Calculated properties

compound	space group	system	functional	remark	result
Ge4SeS3	P-1	Ge-site Cu, chemically ordered alloy, 2i lattice site, coordination shell of 2 S and 1 Se with mean radius 2.48 Å	r2SCAN+rVV10 with HSE06 band edges	this method missed its lab check on levels	zero phonon line (hole capture at charge -3) 1.08 eV; relaxation energy (hole capture at charge -3) 0.26 eV; mean phonon energy (hole capture at charge -3) 17 meV; lower bound on the Huang Rhys factor (hole capture at charge -3) 15.7; classical barrier to nonradiative capture (hole capture at charge -3) 0.66 eV; emission width at 300 K (hole capture at charge -3) 0.28 eV
MgZnSe2	P-4m2	Mg-site Ru, chemically ordered alloy	DD-RSH-CAM	-	zero phonon line (electron capture at charge +1) 2.69 eV; relaxation energy (electron capture at charge +1) 0.29 eV; mean phonon energy (electron capture at charge +1) 28 meV; lower bound on the Huang Rhys factor (electron capture at charge +1) 10.5; classical barrier to nonradiative capture (electron capture at charge +1) 5.01 eV; emission peak if radiative (electron capture at charge +1) 2.40 eV
α-MoO3	Pnma	B on Mo's site	HSE06	-	zero phonon line (hole capture at charge 0) 2.28 eV
HfZrO4 (HZO)	Cmmm	interstitial Mn	r2SCAN with HSE06 band edges	a lower state may be missing	zero phonon line (hole capture at charge +2) 2.84 eV; relaxation energy (hole capture at charge +2) 1.16 eV; mean phonon energy (hole capture at charge +2) 66 meV; lower bound on the Huang Rhys factor (hole capture at charge +2) 17.4; classical barrier to nonradiative capture (hole capture at charge +2) 0.61 eV; emission width at 300 K (hole capture at charge +2) 0.70 eV
MgZn3Se4	P-43m	Zn-site Ru, chemically ordered alloy	HSE06	-	zero phonon line (hole capture at charge -1) 2.06 eV; relaxation energy (hole capture at charge -1) 0.20 eV; mean phonon energy (hole capture at charge -1) 29 meV; lower bound on the Huang Rhys factor (hole capture at charge -1) 6.9; classical barrier to nonradiative capture (hole capture at charge -1) 4.27 eV; emission peak if radiative (hole capture at charge -1) 1.86 eV
zinc-blende ZnS	F-43m	Zn-site Bi	DD-RSH-CAM	-	zero phonon line (hole capture at charge 0) 2.86 eV; relaxation energy (hole capture at charge 0) 0.64 eV; mean phonon energy (hole capture at charge 0) 25 meV; classical barrier to nonradiative capture (hole capture at charge 0) 1.92 eV; emission peak if radiative (hole capture at charge 0) 2.22 eV; emission width at 300 K (hole capture at charge 0) 0.44 eV
luzonite Ga3AlAs4	P-43m	Ga-site Re, chemically ordered alloy	DD-RSH-CAM	-	zero phonon line (electron capture at charge +1) 1.44 eV; relaxation energy (electron capture at charge +1) 0.07 eV; emission peak if radiative (electron capture at charge +1) 1.37 eV; emission width at 300 K (electron capture at charge +1) 0.14 eV
orthorhombic YF3	Pnma	Br on F's site, on the 4c site with 3 Y + 8 F neighbours at a mean 2.63 Å	r2SCAN with HSE06 band edges	-	zero phonon line (electron capture at charge +1) 7.57 eV; relaxation energy (electron capture at charge +1) 1.31 eV; mean phonon energy (electron capture at charge +1) 47 meV; lower bound on the Huang Rhys factor (electron capture at charge +1) 28.0; classical barrier to nonradiative capture (electron capture at charge +1) 7.47 eV; emission width at 300 K (electron capture at charge +1) 0.69 eV
Zn2SnO4	P4122	Sr on Zn's site, on the 4c site with 4 O neighbours at a mean 1.99 Å	DD-RSH-CAM	-	zero phonon line (electron capture at charge +1) 3.82 eV; relaxation energy (electron capture at charge +1) 1.07 eV; mean phonon energy (electron capture at charge +1) 57 meV; lower bound on the Huang Rhys factor (electron capture at charge +1) 18.7; classical barrier to nonradiative capture (electron capture at charge +1) 1.77 eV; emission peak if radiative (electron capture at charge +1) 2.75 eV
Zn4SeS3	P-43m	S-site B, chemically ordered alloy	DD-RSH-CAM	-	zero phonon line (electron capture at charge 0) 1.91 eV; relaxation energy (electron capture at charge 0) 0.53 eV; mean phonon energy (electron capture at charge 0) 28 meV; lower bound on the Huang Rhys factor (electron capture at charge 0) 19.2; classical barrier to nonradiative capture (electron capture at charge 0) 0.89 eV; emission peak if radiative (electron capture at charge 0) 1.38 eV
ceria (CeO2)	Fm-3m	Au on Ce's site	r2SCAN with HSE06 band edges	-	zero phonon line (electron capture at charge +1) 1.95 eV; relaxation energy (electron capture at charge +1) 0.86 eV; mean phonon energy (electron capture at charge +1) 37 meV; lower bound on the Huang Rhys factor (electron capture at charge +1) 23.4; classical barrier to nonradiative capture (electron capture at charge +1) 0.34 eV; emission width at 300 K (electron capture at charge +1) 0.54 eV
tetragonal PbTiO3	P4mm	Nb on Pb's site	HSE06	-	zero phonon line (hole capture at charge +2) 1.72 eV; relaxation energy (hole capture at charge +2) 0.70 eV; mean phonon energy (hole capture at charge +2) 71 meV; lower bound on the Huang Rhys factor (hole capture at charge +2) 10.0; classical barrier to nonradiative capture (hole capture at charge +2) 0.37 eV; emission peak if radiative (hole capture at charge +2) 1.02 eV
Pb2ZrTiO6 (PZT 50/50)	R3m	Pb-site Nb, 3a site, CN = 9 (O), d_avg = 2.77 Å	HSE06	a lower state may be missing	zero phonon line (hole capture at charge +2) 2.43 eV; relaxation energy (hole capture at charge +2) 1.17 eV; mean phonon energy (hole capture at charge +2) 64 meV; classical barrier to nonradiative capture (hole capture at charge +2) 0.34 eV; emission peak if radiative (hole capture at charge +2) 1.26 eV; emission width at 300 K (hole capture at charge +2) 0.70 eV
stibnite (antimony trisulfide)	-	interstitial Mg	r2SCAN+rVV10 with HSE06 band edges	a lower state may be missing	zero phonon line (hole capture at charge 0) 0.98 eV; relaxation energy (hole capture at charge 0) 0.76 eV